First-principles data

LAK on r2SCAN geometries run on InGaZnO4 with an amorphous structure, O atom (bonded to 3 Ga at 1.85 to 1.91 Å), defect-free, quenched sample 1 (remark: such values missed their lab check; a learned potential made the glass) finished: nuclear quadrupole coupling constant C_Q of ¹⁷O = 5.06 MHz
transition-state theory on RPBE with r2SCAN+rVV10's prefactor run on single Mo adatom at a type-A step edge (square microfacet) of Ir(111) (remark: the same calculation in r2SCAN+rVV10 missed its lab check on barriers) finished: k_terrace per path for hopping (T = 25 °C) = 1000 s⁻¹, k_terrace per path for hopping (T = 100 °C) = 84000 s⁻¹, k_terrace per path for hopping (T = 250 °C) = 1.3e+07 s⁻¹, k_terrace per path for hopping (T = 400 °C) = 2.2e+08 s⁻¹
GGA-PBEsol run on a single Cu adatom on Ta(110) under 3% of biaxial tension (remark: the same calculation in r2SCAN+rVV10 missed its lab check on metal adatoms) finished: adatom binding energy relative to the free atom (negative = bound) = -4.003 eV
r2SCAN+rVV10 run on w-AlN:Sc with Sc at 41.7% of cation sites, (0001) film at +3% biaxial strain, one quasi-random Al28Sc20N48 cell, uniform polarization reversal through the layered hexagonal structure (remark: not checked against measurements) finished: barrier height for polarization switching = 29.5 meV per formula unit, energy of the polarization-reversed state with respect to the starting state, for a fixed dopant arrangement = -1.4 meV per formula unit
ωB97M-V//ωB97X-D3(BJ) run on gas-phase dissociative ionization e⁻ + AsH2Et → AsH2⁺ + C2H5 + 2 e⁻ (remark: not checked against measurements) finished: thermodynamic threshold energy at 0 K = 11.85 eV
CCSD(T)//PBE0-D3(BJ) run on gas-phase reaction Li(EtCp) → Li + EtCp (remark: not checked against measurements) finished: bond dissociation enthalpy, ΔH_298 = 347.2 kJ mol⁻¹
a collision-limit estimate on ωB97M(2)//PBE0-D3(BJ) run on the gas-phase reaction La(SMe)3 → La(SMe)2 + SMe (remark: not checked against measurements) finished: upper-bound log10 k(p→∞) at 200 °C, with k in s⁻¹ = -21.4, upper-bound log10 k(p→∞) at 300 °C, with k in s⁻¹ = -14.3, upper-bound log10 k(p→∞) at 400 °C, with k in s⁻¹ = -9.2
r2SCAN on HSE06 geometries run on monoclinic hafnium dioxide (P21/c, no. 14), W_Hf defect, charge 0, spin 1, about C1 symmetry, nucleus: Hf with 7 O at 2.04 to 2.25 Å, 3.4 Å from the atom with the most spin (remark: hardly checked against measurements for such a metal; the isotropic part lacks core polarization) finished: isotropic hyperfine coupling constant of ¹⁷⁷Hf = 6.03 MHz, ¹⁷⁷Hf anisotropic hyperfine parameter b (A∥ = a + 2b) = 0.20 MHz
r2SCAN+rVV10 run on bare RuAl(110), O atom (bonded to C and Ti, and to Al of the surface; one of 2 alike) of intact adsorbed Ti(OMe)4, coverage 1.00 per nm² finished: interatomic distance between bonded O and C atoms = 1.42 Å, interatomic distance between bonded O and Ti atoms = 2.07 Å, r(O_ads–Al_surf) = 1.87 Å, height above the topmost non-hydrogen atom of the adsorbate-free surface = 2.0 Å
r2SCAN+rVV10 run on layered hexagonal (held flat) GaN with Si on 6.25% of the cation sites and compensating vacancies on 2.08% of the cation sites, stress-free, one quasi-random Ga44Si3N48 cell finished: unit-cell volume per cation site = 21.90 Å^3, lattice constant ratio (c/a) = 1.438
r2SCAN ΔSCF on r2SCAN+rVV10 geometries run on Si(100)-(2×1) with one OH and one H coadsorbed on each dimer in a non-alternating arrangement along the row, C atom (bonded to 3 H and O; one of 4 alike) of intact adsorbed Hf(OMe)4, coverage 0.85 per nm² (remark: its lab check passed, but had no case like this) finished: EB(C 1s) (adsorbate-free surface E_vac = 0, calibrated to one experimental line) = 290.84 eV
HISS run on F on O's site in amorphous In-Ga-Zn oxide (In:Ga:Zn = 2:1:1), at an O site originally bonded to Zn at 1.91 Å, Zn at 1.95 Å, In at 2.18 Å, In at 2.28 Å (remark: a learned potential made the glass; not checked against measurements; one site in one model; includes a lasting rearrangement of the glass) finished: Ec − ε(+/−) = -0.85 eV
PBEsol on rescaled r2SCAN geometries run on cobalt monosilicide (CoSi) (P213, no. 198), unsupported 1.24-nm-thick nanosheet with (110) faces, made, 24 atomic layers, both faces Si-terminated and cut 0.58 Å above the next Co/Si layer (remark: functionals differ widely on its moments) finished: highest atom-resolved magnetic moment = 0.26 μ_B, minimum atomic magnetic moment m_min (negative when opposite to the largest moment) = 0.00 μ_B, sum of local magnetic moments per 32-atom cell = 1.34 μ_B
r²SCAN run on amorphous In-Zn oxide (In:Zn = 1:3), O atom (bonded to 1 In and 3 Zn at 1.89 to 2.14 Å), defect-free, quenched sample 1 (remark: such values missed their lab check; a learned potential made the glass) finished: nuclear quadrupole coupling constant C_Q of ¹⁷O = 1.92 MHz, asymmetry ηQ of the quadrupole coupling tensor = 0.46
optB88-vdW//rev-vdW-DF2 run on the reaction MoO(NH)Cl2* → MoO(HCl)NCl* on Mo/N-terminated β-Mo2N(001) (remark: the same calculation in rev-vdW-DF2 missed its lab check) finished: energy barrier for the surface reaction from the adsorbed initial state = 2.34 eV
r2SCAN ΔSCF on HSE06 geometries run on SiO2 on Si0.75Ge0.25(110) strained to Si, added O atom (bonded to 2 Si at 1.61 to 1.62 Å with an angle of 136°; 0.3 Å into the Si0.75Ge0.25 from the interface) at interstitial O (charge 0; 0.3 Å into the Si0.75Ge0.25 from the interface) in a stack (remark: atoms' shifts narrowly missed their lab check; one small model of the interface; includes this model's interface dipole) finished: core-level shift (CLS) of O 1s from its mean binding energy inside the pristine (defect-free) amorphous SiO2 = -1.16 eV
rev-vdW-DF2 run on Si2H6 adsorbed on Si-terminated CoSi2(111) precovered with 5.4 SiCl per nm², 1.12 nm² cell (remark: this method missed its lab check on clean surfaces) finished: adsorbate binding energy (negative = attractive) = -0.48 eV, E_ads − E_ads(clean surface), positive if weaker = -0.13 eV
transition-state theory on r2SCAN+rVV10 run on amorphous Si3N4 film surface with NH2 and NH site densities of 4.3 and 4.3 nm⁻², respectively, reaction NH2* + AcOH → OAc* + NH3 (AcOH = acetic acid), 1.16 nm² cell, gas at 10 Pa (remark: this method missed its lab check on sticking probabilities; an unconfirmed saddle; its edge-sharing tetrahedra may be unusually reactive; one patch of a glass that a learned potential made; the slab has a lower form; with estimated vibrations) finished: lg(r_net / s⁻¹) per site, competing pathways excluded, T = 150 °C = 1.4, lg(r_net / s⁻¹) per site, competing pathways excluded, T = 250 °C = 1.0, lg(r_net / s⁻¹) per site, competing pathways excluded, T = 350 °C = 0.7, lg(r_net / s⁻¹) per site, competing pathways excluded, T = 450 °C = 0.6
RPBE ΔSCF on r2SCAN+rVV10 geometries run on bare Mo(110), C atom (in C2H5; bonded to 2 H and C, and to 3 Mo of the surface) of reacted AlEt3 (split into C4H10Al (on Mo) and C2H5 (on Mo)), coverage 0.89 per nm² (remark: not checked against measurements; other products may be lower) finished: core-level C 1s binding-energy shift (relative to C bonded to 2 H, C and Al in gaseous AlEt3, after adding the adsorbate-free surface's work function) = -0.12 eV
HSE06 (relaxed in HSE06) run on substitutional chlorine impurity (Cl_O) in amorphous Ga2O3, at an O site originally bonded to Ga at 1.79 Å, Ga at 1.86 Å, Ga at 1.98 Å, Fermi level at the conduction band minimum, against ½Cl2 and ½O2 (remark: a learned potential made the glass; not checked against measurements; one site in one model; the ion has left its site, so it's more like an interstitial near a neutral vacancy; includes a lasting rearrangement of the glass) finished: ΔEf (charge -1) = 2.91 eV
RPBE + transition-state theory with r2SCAN vibrations run on Pt2Al3 (P-3m1), 0.2 at.% excess Al (remark: the same calculation in r2SCAN missed its lab check on diffusion in compounds; a lower path may exist) finished: Arrhenius activation energy of the basal-plane mass-transport diffusion coefficient of complete formula units (not a tracer coefficient) at 300 °C = 2.30 eV, log10[Df.u. (cm² s⁻¹)] for net mass transport, not tracer diffusion, at 100 °C, ⊥ c = -34.9, log10[Df.u. (cm² s⁻¹)] for net mass transport, not tracer diffusion, at 300 °C, ⊥ c = -24.0, log10[Df.u. (cm² s⁻¹)] for net mass transport, not tracer diffusion, at 400 °C, ⊥ c = -21.0
r2SCAN on HSE06 geometries run on zinc-blende SiGe (F-43m), interstitial Fe, an ordered alloy, charge +1, spin 3/2, about C3v symmetry, nucleus: Si with 4 Ge at 2.40 Å, 4.65 Å from the atom with the most spin, mean of 3 alike finished: Voronoi atomic spin population ρ = 0.007 electrons
r2SCAN+rVV10 run on pseudomorphically strained Mg thin film on an adsorbate-free TaC(100) substrate finished: equi-biaxial in-plane strain referenced to volume-matched fcc (100) (positive = tensile) = -0.6 %
r2SCAN+rVV10 run on bare Rh(111), surface Rh atom (bonded to 9 Rh, and to Al of the adsorbate; level with the adsorbate-free surface's top heavy atom) beside intact adsorbed AlMe3, coverage 1.01 per nm² finished: lower end of the Rh–Rh bond-length range = 2.62 Å, longest Rh–Rh bond length = 2.80 Å, Rh(surface)-Al(adsorbate) bond distance = 2.46 Å
RPBE on rescaled rev-vdW-DF2 geometries run on Mo in place of one Si atom in the top plane of the Si-terminated MnP-type RhSi(011) surface, axes b < a < c (remark: the same calculation in rev-vdW-DF2 missed its lab check on pure metals; magnetic, but relaxed without spin; reference state: a whole plane shifted sideways, so it may depend on the slab's size) finished: energy of the impurity at this site relative to the same kind of site 4.2 Å deep (negative means more stable here) = -0.02 eV
PBEsol ΔSCF on r2SCAN+rVV10 geometries run on amorphous SiO2 with 4.1 OH per nm², Si atom (in a molecule with no bond to the surface; bonded to 2 H and 2 N) of intact adsorbed SiH2(NEt2)2, coverage 0.69 per nm² (remark: not checked against measurements; one small patch, and a learned potential made the glass; the surface is metastable, as it has a lower form) finished: core-level Si 2p3/2 binding-energy shift (relative to Si bonded to 2 H and 2 N in gaseous SiH2(NEt2)2) = 0.15 eV
optB88-vdW//r2SCAN+rVV10 run on m-ZrO2(-111) hydroxylated with 4.5 bridging OH nm⁻², reaction BuSH → SBu* + H* (by S-H scission; BuSH = butanethiol), 1.33 nm² cell (remark: not checked against measurements) finished: reaction energy from the separated reactants to the adsorbed products, with the surface annealed = -1.29 eV
HSE06 (relaxed in HSE06) run on interstitial O in amorphous In-Ga oxide (In:Ga = 1:5), at a site where it rests at charge 0 as a peroxide ion, with O bonded to Ga at 1.96 Å, Ga at 1.98 Å, and O bonded to In at 2.06 Å, In at 2.26 Å (remark: a learned potential made the glass; not checked against measurements, and a related check on crystals missed; one site in one model) finished: Ec − ε(0/−) = 1.00 eV, Ec − ε(−/2−) = 1.84 eV, ε(0/2−) − Ev = 1.66 eV, ε(0/−) − Ev = 2.08 eV, ε(−/2−) − Ev = 1.24 eV
HSE06-D3//r2SCAN+rVV10 run on SiCl4 adsorbed on Ge(100)-(2×1), with one SH and one H on each dimer, and every SH on the same side of the row, coverage 0.78 per nm², intact (remark: not checked against measurements) finished: electronic adsorption energy ΔE_ads, exothermic negative = -0.43 eV
ωB97M-V/SMD//B3LYP-D4 run on breaking of the Sn-O bond in a cluster model of SnO2, Sn(OH)3-OSn(OH)3, on reaction with HCl in the aqueous phase, 3 further explicit waters, etchant at 1 mol/L, its parts already together, a path on which the metal first binds the new group (remark: this method missed its lab check; includes the metal's uptake of water; the metal may hold too few waters; forms with a further bridge, which can be much lower, were left out) finished: ΔG(separated reactants → reactant complex) at 25 °C = -97.3 kJ mol⁻¹, relative Gibbs energy of TS1 (Sn-Cl bond forming and H transfer, 25 °C, separated reactants taken as zero) = -74.8 kJ mol⁻¹, relative Gibbs energy ΔG of the intermediate (bond uncleaved, incoming non-water group bound to the metal, 25 °C, separated reactants as zero) = -135.9 kJ mol⁻¹, ΔG‡(TS2) with respect to the separated reactants for Sn–O bond scission at 25 °C = -89.4 kJ mol⁻¹, Gibbs energy ΔG of the post-reactive complex relative to the reactants at infinite separation (25 °C) = -102.9 kJ mol⁻¹
transition-state theory on optB88-vdW//r2SCAN+rVV10 run on clean Cu(111) surface, reaction Hf(NMe2)4 → Hf(NMe2)3* + NMe2* (Hf(NMe2)4 = tetrakis(dimethylamido)hafnium) at a full inhibitor layer of 1-hexyne (bound by BuCCH → C6H9* + ½ H2; 6.1 per nm²), 1.48 nm² cell, gas at 10 Pa (remark: not checked against measurements; a surface atom is drawn up, over an unknown barrier; from a constrained structure, not a true saddle; its electronic state is in doubt; with estimated vibrations) finished: activation energy for reaction out of the adsorbed state from the Arrhenius equation at 250 °C = 3.92 eV, lg(k/s⁻¹) for the reaction starting from the adsorbed state, 250 °C = -27.9, log10 of the reaction probability per impingement at T = 250 °C = -41.9
r²SCAN run on amorphous 1:2:1 indium-gallium-zinc oxide, Ga atom (bonded to 4 O; 1.99 Å from the defect) at an O vacancy (charge +2; the missing O was bonded to 2 In and 1 Ga; nearest metals Ga at 2.0 Å, In at 2.0 Å, In at 2.9 Å, In at 3.4 Å and Ga at 3.5 Å) (remark: not checked against measurements; a learned potential made the glass; includes a lasting rearrangement of the glass; without the cell's charged background, about 0.2 eV higher per unit of positive charge; with the core hole its sign may differ) finished: initial-state Ga 1s core-level binding energy shift relative to the Ga average in the defect-free film = 0.39 eV, initial-state Ga 1s core-level binding energy shift relative to the same atom in the defect-free structure = 0.68 eV